PBEsol predicts that randomly located oxygen interstitial defects (O_i) in RhSi (Pnma, orthorhombic) (12.0 for every 100 atomic sites of the perfect crystal) (remark: a cell changed shape, which a film might not allow) has a minimum O–O nearest-neighbor distance of 2.34 Å, a d_min(O–Rh) of 2.02 Å, a d_min(O–Si) of 1.66 Å, a minimum Rh–Rh nearest-neighbor distance of 2.61 Å, a d_min(Rh–Si) of 2.23 Å and a minimum Si–Si nearest-neighbor distance of 2.57 Å.